Computed values

Formula  Space group  Case  Theory  Remark  Result
Hf3ZrRu4  Pmmm  neutral Ru vacancy (next to 6 Hf and 2 Zr), 32-atom cell  OFR2  -  D(E) averaged from about 0.4 eV below to about 0.4 eV above E$_F$ 0.307 states/eV per atom
titanium iridium silicide Ti$_3$Ir$_2$Si$_3$  Cmcm  -  HSE  -  D(E) averaged from about 0.4 eV below to about 0.4 eV above E$_F$ 0.445 states/eV per atom
strontium lanthanum silicide SrLaSi$_4$  I$\bar{4}$m2  Ta substitutional on Sr, 1 of 9 replaced  GGA-PBEsol  -  D(E) averaged from about 0.4 eV below to about 0.4 eV above E$_F$ 0.385 states/eV per atom
copper aluminum sulfide Cu$_2$AlS$_3$  Cc  Pb substitutional on Al, 1 of 6 replaced  WC  -  D(E) averaged from about 0.4 eV below to about 0.4 eV above E$_F$ 0.481 states/eV per atom
CaC2-type yttrium dicarbide  -  Cl substitutional on C, 1 of 16 replaced  MS-PBEl  -  D(E) averaged from about 0.4 eV below to about 0.4 eV above E$_F$ 0.242 states/eV per atom
MgY6Ru5  C2/m  Pd substituting for Ru (site 3 of 3), 1 in 10  GGA-PBEsol  -  D(E) averaged from about 0.4 eV below to about 0.4 eV above E$_F$ 0.559 states/eV per atom
Mn$_2$Fe$_5$Ni$_7$ intermetallic  P4/mmm  Ag substitutional on Ni (site 2 of 4), 7.14% Ag substitution  TM  -  D(E) averaged from about 0.4 eV below to about 0.4 eV above E$_F$ 0.899 states/eV per atom; electron spin polarization in an energy window around E$_F$ 0.10 %; total spin moment m$_s$ of the cell 40.62 Bohr magnetons; largest on-site spin moment 2.685 Bohr magnetons
Ti$_2$Nb$_5$Pd intermetallic  I4/mmm  -  r²SCAN  -  D(E) averaged from about 0.4 eV below to about 0.4 eV above E$_F$ 1.370 states/eV per atom
A15 Nb3Si  Pm-3n  -  HSE  -  D(E) averaged from about 0.4 eV below to about 0.4 eV above E$_F$ 0.885 states/eV per atom
La2CuGa4Al3  P-4m2  -  HISS  doubtful: the average over energy may be far from the value at the Fermi level itself, and can even change the other way  D(E) averaged from about 0.4 eV below to about 0.4 eV above E$_F$ 0.217 states/eV per atom
CrAl$_8$ intermetallic  I4/mmm  neutral H in an interstitial position, 27-site supercell  r²SCAN+rVV10  -  D(E) averaged from about 0.4 eV below to about 0.4 eV above E$_F$ 0.421 states/eV per atom; electron spin polarization in an energy window around E$_F$ 4.02 %; total spin moment m$_s$ of the cell 9.888 Bohr magnetons; largest on-site spin moment 3.158 Bohr magnetons
V$_4$CrFe$_3$ intermetallic  P4/mmm  neutral Cr-on-vanadium antisite (8-fold site), 32-site supercell  r²SCAN+rVV10  doubtful  D(E) averaged from about 0.4 eV below to about 0.4 eV above E$_F$ 0.618 states/eV per atom; electron spin polarization in an energy window around E$_F$ 9.51 %; total spin moment m$_s$ of the cell 12.99 Bohr magnetons; largest on-site spin moment 2.521 Bohr magnetons
barium gold silicide BaAu$_3$Si  I4mm  Li substitutional on Au (9-fold site), 1 of 15 replaced  r²SCAN  -  D(E) averaged from about 0.4 eV below to about 0.4 eV above E$_F$ 0.369 states/eV per atom
SrLaGa2  P-1  -  AM05  -  D(E) averaged from about 0.4 eV below to about 0.4 eV above E$_F$ 0.867 states/eV per atom
Hf3PtCu2Zn3  P-62m  Cd substituting for Zn, 16.7% Cd  AM05  -  D(E) averaged from about 0.4 eV below to about 0.4 eV above E$_F$ 0.698 states/eV per atom
Ga2Al6N7P  P3m1  -  DFT-LDA  -  D(E) averaged from about 0.4 eV below to about 0.4 eV above E$_F$ 0.065 states/eV per atom
VWNb2S8  Pmm2  neutral sulfur-site vacancy (v_S) (site 3 of 4), periodic cell with 24 atoms  rVV10  -  D(E) averaged from about 0.4 eV below to about 0.4 eV above E$_F$ 0.597 states/eV per atom
zirconium tantalum aluminum carbide Zr$_2$Ta$_2$AlC$_3$  P3m1  neutral Ta-on-Zr antisite (site 2 of 4), 48-site supercell  OFR2  -  D(E) averaged from about 0.4 eV below to about 0.4 eV above E$_F$ 0.319 states/eV per atom
Ca$_2$Ir$_2$Al$_3$ intermetallic  C2/m  -  GGA-PBEsol  -  D(E) averaged from about 0.4 eV below to about 0.4 eV above E$_F$ 0.468 states/eV per atom
SrPdPO5  C2/c  neutral O vacancy (site 3 of 3), 32-atom cell  rMS-RPBEl  -  D(E) averaged from about 0.4 eV below to about 0.4 eV above E$_F$ 0.294 states/eV per atom
VPt$_6$Pd intermetallic  P4/mmm  -  r²SCAN  -  D(E) averaged from about 0.4 eV below to about 0.4 eV above E$_F$ 1.011 states/eV per atom
RuFeCoGa  F-43m  Zn substituting for Co, 12.5% Zn  optPBE-vdW  -  D(E) averaged from about 0.4 eV below to about 0.4 eV above E$_F$ 0.634 states/eV per atom; electron spin polarization in an energy window around E$_F$ 2.41 %; total spin moment m$_s$ of the cell 34.92 Bohr magnetons; largest on-site spin moment 2.846 Bohr magnetons
niobium vanadium phosphide NbVP  P31m  -  HSEsol+SOC  -  D(E) averaged from about 0.4 eV below to about 0.4 eV above E$_F$ 0.412 states/eV per atom
TiAl3-type TaPd$_3$  -  -  HSEsol  -  D(E) averaged from about 0.4 eV below to about 0.4 eV above E$_F$ 0.270 states/eV per atom
Y$_2$Ni$_3$Cu intermetallic  P6$_3$/mmc  neutral vacant Ni site, 36-site supercell  r²SCAN  -  D(E) averaged from about 0.4 eV below to about 0.4 eV above E$_F$ 0.599 states/eV per atom
In$_5$Bi intermetallic  R32  -  GGA-PBEsol  -  D(E) averaged from about 0.4 eV below to about 0.4 eV above E$_F$ 0.477 states/eV per atom
barium palladium phosphide BaPd$_8$P$_2$  C2/m  neutral vacant Pd site (site 3 of 4), 33-site supercell  r²SCAN+SOC  -  D(E) averaged from about 0.4 eV below to about 0.4 eV above E$_F$ 0.407 states/eV per atom
Ti$_2$CSi  P6$_3$/mmc  neutral C-on-Si antisite, 32-site supercell  GGA-PBEsol  -  D(E) averaged from about 0.4 eV below to about 0.4 eV above E$_F$ 0.402 states/eV per atom
Nb$_4$WC$_2$N$_3$  P3m1  -  TASK  -  D(E) averaged from about 0.4 eV below to about 0.4 eV above E$_F$ 0.295 states/eV per atom
Ti5Ru6Sb  Immm  neutral Ti vacancy (site 3 of 3), 24-atom cell  HSE  doubtful: the average over energy may be far from the value at the Fermi level itself, and can even change the other way  D(E) averaged from about 0.4 eV below to about 0.4 eV above E$_F$ 0.322 states/eV per atom
yttrium iridium boride Y$_3$Ir$_7$B$_2$  C2/m  neutral vacant B site, 36-site supercell  HSE  -  D(E) averaged from about 0.4 eV below to about 0.4 eV above E$_F$ 0.605 states/eV per atom
YZrZn intermetallic  Cmcm  neutral Zr interstitial, 36-site supercell  r²SCAN  -  D(E) averaged from about 0.4 eV below to about 0.4 eV above E$_F$ 0.826 states/eV per atom